According to r2SCAN with HSE06 band edges, the point defect Vac_O in monazite-type strontium selenate (on the 4e position, fractional coordinates 0.41, 0.22, 0.12) (remark: further charges may be stable) has a transition level above valence band (+2/+1) of 1.51 eV, a transition level below conduction band (+2/+1) of 4.45 eV, a transition level above valence band (+1/0) of 1.57 eV and a transition level below conduction band (+1/0) of 4.40 eV.

At the HSE06 level, the point defect Vac_O in ordered inverse spinel zinc orthostannate (P4122, No. 91) (8d: 0.01, 0.26, 0.76) (remark: further charges may be stable) shows a zero phonon line (hole capture at charge +1) of 2.33 eV, a relaxation energy (hole capture at charge +1) of 1.18 eV, a mean phonon energy (hole capture at charge +1) of 46 meV, a lower bound on the Huang Rhys factor (hole capture at charge +1) of 25.7, a classical barrier to nonradiative capture (hole capture at charge +1) of 0.28 eV and an emission peak if radiative (hole capture at charge +1) of 1.15 eV.

According to r2SCAN+rVV10 with HSE06 band edges, the point defect Vac_Mg in MgZnTe2 (P-4m2, No. 115) (remark: further charges may be stable) has a zero phonon line (electron capture at charge -1) of 1.42 eV, a relaxation energy (electron capture at charge -1) of 0.33 eV, a mean phonon energy (electron capture at charge -1) of 19 meV, a lower bound on the Huang Rhys factor (electron capture at charge -1) of 17.3, a classical barrier to nonradiative capture (electron capture at charge -1) of 0.89 eV and an emission peak if radiative (electron capture at charge -1) of 1.09 eV.

At the r2SCAN level, the (011) surface of SrLaZn10 (Pmmm) (ending in 2 Zn over 4 Zn) shows a work function of 4.12 eV.

At the r2SCAN level, the (0001) facet of Sc2O3 (scandium oxide) (R-3c, No. 167) (Sc termination above 3 O) shows a computed gap at face of 3.85 eV.

At the r2SCAN level, a (10-11)-oriented SrMgAu2Ga2 surface (P-3m1, No. 164) (Mg termination above Au) shows a work function of 3.58 eV.

At the HSE06 level, interstitial H in cubic Y2O3 (Ia-3) shows a transition level above valence band (+1/-1) of 3.48 eV and a transition level below conduction band (+1/-1) of 2.17 eV.

At the r2SCAN level, a (041)-oriented Ru5Si3 surface (Pbam, No. 55) (Ru2Si termination above RuSi) shows an outer atoms move out from slab middle (Si) of -0.07 Å.

At the HSE06 level, the point defect I_Te in MgBe2Te3 (Cc, No. 9) (position 4a, x/a = 0.36, y/b = 0.4, z/c = 0.1) (remark: further charges may be stable) shows a transition level above valence band (+1/-1) of 2.41 eV and a transition level below conduction band (+1/-1) of 0.34 eV.

According to r2SCAN, the (110) facet of Ga (gallium) (Cmce, No. 64) (Ga termination above Ga) has a tensile surface stress averaged over directions of 0.6 N/m.

At the HSE06 level, the (130) surface of SrCuScTe2S (Cmcm) (ending in Cu over SrS, from the bulk band edges) shows an ionization energy of 4.61 eV.

As measured, LaTiO3 (phase not stated) has a saturation moment per atom of 0.0014 μB (4.2 K, weak ferromagnet). According to r2SCAN, cubic LaTiO3 (Pm-3m) has a magnetic moment of 0.00 μB per atom.